With r²SCAN, we obtain for Ce4US10 (I4/m) a VB effective density of states at 300 K of 8.8e+19 cm^-3, a splitting between the top valence band and the next same-spin band of 0.07 eV and an E$_{VBM}$ − E$_{VBM}$(opposite spin) of 0.82 eV.
Calculations on CaNi$_{2}$O$_{4}$ (P2/c, #13) with r2SCAN+U yield a VB effective density of states at 300 K of 2.9e+20 cm^-3, a splitting between the top valence band and the next same-spin band of 0.00 eV and an E$_{VBM}$ − E$_{VBM}$(opposite spin) of 0.08 eV.
Calculations on ZnCrVO4 (Imma) with r2SCAN+U yield a VB effective density of states at 300 K of 9.3e+19 cm^-3, a splitting between the top valence band and the next same-spin band of 0.03 eV and an E$_{VBM}$ − E$_{VBM}$(opposite spin) of 0.75 eV.
With r²SCAN, we obtain for TlCrGeS3 (P21/m) a VB effective density of states at 300 K of 1.6e+19 cm^-3, a splitting between the top valence band and the next same-spin band of 0.84 eV and an E$_{VBM}$ − E$_{VBM}$(opposite spin) of 0.17 eV.
With r²SCAN, we obtain for CaNiUS3 (Cmcm) a VB effective density of states at 300 K of 6.3e+19 cm^-3, a splitting between the top valence band and the next same-spin band of 0.16 eV and an E$_{VBM}$ − E$_{VBM}$(opposite spin) of 0.43 eV.
Calculations on TlCuIF$_{2}$ (P2$_{1}$/m, #11) with r²SCAN yield a VB effective density of states at 300 K of 3.8e+19 cm^-3, a splitting between the top valence band and the next same-spin band of 0.07 eV and an E$_{VBM}$ − E$_{VBM}$(opposite spin) of 0.12 eV.
With r²SCAN, we obtain for NiC4N6 (P42/mnm) a VB effective density of states at 300 K of 8.1e+19 cm^-3, a splitting between the top valence band and the next same-spin band of 0.00 eV and an E$_{VBM}$ − E$_{VBM}$(opposite spin) of 0.46 eV.
Calculations on Eu$_{3}$GdV$_{4}$O$_{16}$ (C222, #21) with r²SCAN yield a VB effective density of states at 300 K of 7.5e+20 cm^-3, a splitting between the top valence band and the next same-spin band of 0.00 eV and an E$_{VBM}$ − E$_{VBM}$(opposite spin) of 0.28 eV.
Calculations on huntite-type gadolinium chromium borate with r2SCAN+U yield a VB effective density of states at 300 K of 1.4e+20 cm^-3, a splitting between the top valence band and the next same-spin band of 0.04 eV and an E$_{VBM}$ − E$_{VBM}$(opposite spin) of 0.93 eV.
With r2SCAN+U, we obtain for K$_{2}$MnCl$_{2}$F$_{4}$ (I4/mmm, #139) a VB effective density of states at 300 K of 5e+20 cm^-3, a splitting between the top valence band and the next same-spin band of 0.00 eV and an E$_{VBM}$ − E$_{VBM}$(opposite spin) of 0.07 eV.
Calculations on Sb$_{2}$PoSe$_{2}$ (R3m, #160) with r2SCAN+rVV10 yield a VB effective density of states at 300 K of 3e+19 cm^-3 and an energy separation between the two highest valence bands of 0.37 eV.
Calculations on Ni$_{5}$O$_{4}$(AsO$_{4}$)$_{2}$ (C2, #5) with r2SCAN+U yield a VB effective density of states at 300 K of 3.8e+20 cm^-3, a splitting between the top valence band and the next same-spin band of 0.63 eV and an E$_{VBM}$ − E$_{VBM}$(opposite spin) of 0.52 eV.
With r²SCAN, we obtain for MgAm$_{2}$(BO$_{3}$)$_{2}$ (C2/m, #12) a VB effective density of states at 300 K of 2.3e+20 cm^-3 and a splitting between the top valence band and the next same-spin band of 0.01 eV.
Calculations on Fr$_{2}$NbAtBr$_{5}$ (I4mm, #107) with r2SCAN+rVV10 yield a VB effective density of states at 300 K of 2.8e+19 cm^-3, a splitting between the top valence band and the next same-spin band of 1.52 eV and an E$_{VBM}$ − E$_{VBM}$(opposite spin) of 1.05 eV.
With r2SCAN+U, we obtain for ordered inverse spinel Mg$_{2}$MnO$_{4}$ a VB effective density of states at 300 K of 2.3e+20 cm^-3, a splitting between the top valence band and the next same-spin band of 0.01 eV and an E$_{VBM}$ − E$_{VBM}$(opposite spin) of 0.26 eV.
With r²SCAN, we obtain for Rb$_{2}$CdPu$_{3}$O$_{12}$ (P1, #1) a VB effective density of states at 300 K of 6.7e+20 cm^-3, a splitting between the top valence band and the next same-spin band of 0.58 eV and an E$_{VBM}$ − E$_{VBM}$(opposite spin) of 0.74 eV.
Calculations on SrLa$_{3}$Mn$_{3}$CrO$_{12}$ (R3, #146) with r2SCAN+U yield a VB effective density of states at 300 K of 5.9e+19 cm^-3, a splitting between the top valence band and the next same-spin band of 0.56 eV and an E$_{VBM}$ − E$_{VBM}$(opposite spin) of 0.80 eV.
Calculations on CeGdCu$_{2}$O$_{2}$Se$_{2}$ (P4mm, #99) with r²SCAN yield a VB effective density of states at 300 K of 7e+20 cm^-3, a splitting between the top valence band and the next same-spin band of 0.99 eV and an E$_{VBM}$ − E$_{VBM}$(opposite spin) of 1.02 eV.
Calculations on Sr$_{3}$CoIrO$_{6}$ (C2/c, #15) with r2SCAN+U yield a VB effective density of states at 300 K of 2.8e+20 cm^-3, a splitting between the top valence band and the next same-spin band of 0.00 eV and an E$_{VBM}$ − E$_{VBM}$(opposite spin) of 0.01 eV.
With r2SCAN+rVV10, we obtain for Li$_{2}$ScNpCl$_{8}$ (P2/m, #10) a VB effective density of states at 300 K of 4.2e+20 cm^-3, a splitting between the top valence band and the next same-spin band of 0.15 eV and an E$_{VBM}$ − E$_{VBM}$(opposite spin) of 2.42 eV.
Calculations on GdCmV$_{2}$O$_{8}$ (I$\bar{4}$m2, #119) with r²SCAN yield a VB effective density of states at 300 K of 9.7e+20 cm^-3, a splitting between the top valence band and the next same-spin band of 0.00 eV and an E$_{VBM}$ − E$_{VBM}$(opposite spin) of 0.81 eV.
With r2SCAN+rVV10, we obtain for Na2(NH3)2B12H12 (P-3m1) a VB effective density of states at 300 K of 1.8e+21 cm^-3 and an energy separation between the two highest valence bands of 0.00 eV.
With r2SCAN+U, we obtain for AgNiGaF$_{6}$ (P$\bar{3}$1c, #163) a VB effective density of states at 300 K of 1.3e+21 cm^-3, a splitting between the top valence band and the next same-spin band of 0.00 eV and an E$_{VBM}$ − E$_{VBM}$(opposite spin) of 0.03 eV.
With r2SCAN+U, we obtain for La$_{2}$CuFeO$_{6}$ (C2/m, #12) a VB effective density of states at 300 K of 1.7e+19 cm^-3, a splitting between the top valence band and the next same-spin band of 0.03 eV and an E$_{VBM}$ − E$_{VBM}$(opposite spin) of 0.33 eV.
Calculations on Cs2CrPu3O12 (R-3m) with r²SCAN yield a VB effective density of states at 300 K of 1.3e+20 cm^-3, a splitting between the top valence band and the next same-spin band of 0.05 eV and an E$_{VBM}$ − E$_{VBM}$(opposite spin) of 0.82 eV.
With r2SCAN+rVV10, we obtain for C$_{16}$H$_{20}$NiO$_{10}$ (P$\bar{1}$, #2) a VB effective density of states at 300 K of 2.9e+20 cm^-3, a splitting between the top valence band and the next same-spin band of 0.41 eV and an E$_{VBM}$ − E$_{VBM}$(opposite spin) of 0.00 eV.
With r2SCAN+U+rVV10, we obtain for CsMgVBr$_{6}$ (C2, #5) a VB effective density of states at 300 K of 4.9e+20 cm^-3, a splitting between the top valence band and the next same-spin band of 0.04 eV and an E$_{VBM}$ − E$_{VBM}$(opposite spin) of 0.45 eV.
With r2SCAN+U+rVV10, we obtain for népouite (1:1 nickel phyllosilicate) (P31m, #157) a VB effective density of states at 300 K of 2.7e+20 cm^-3, a splitting between the top valence band and the next same-spin band of 0.00 eV and an E$_{VBM}$ − E$_{VBM}$(opposite spin) of 0.93 eV.
Calculations on CsGaPu$_{2}$Cl$_{8}$ (P2/m, #10) with r2SCAN+rVV10 yield a VB effective density of states at 300 K of 3.3e+20 cm^-3, a splitting between the top valence band and the next same-spin band of 0.00 eV and an E$_{VBM}$ − E$_{VBM}$(opposite spin) of 1.28 eV.
With r2SCAN+U, we obtain for Fr$_{2}$NaMo$_{3}$F$_{12}$ (R$\bar{3}$m, #166) a VB effective density of states at 300 K of 7.4e+20 cm^-3 and a splitting between the top valence band and the next same-spin band of 0.00 eV.
Calculations on In$_{2}$NpCl$_{8}$ (C2/m, #12) with r2SCAN+rVV10 yield a VB effective density of states at 300 K of 9e+19 cm^-3, a splitting between the top valence band and the next same-spin band of 0.27 eV and an E$_{VBM}$ − E$_{VBM}$(opposite spin) of 0.85 eV.
Calculations on Ag$_{2}$CuZnCl$_{6}$ (P1, #1) with r²SCAN yield a VB effective density of states at 300 K of 1.1e+20 cm^-3, a splitting between the top valence band and the next same-spin band of 0.33 eV and an E$_{VBM}$ − E$_{VBM}$(opposite spin) of 0.05 eV.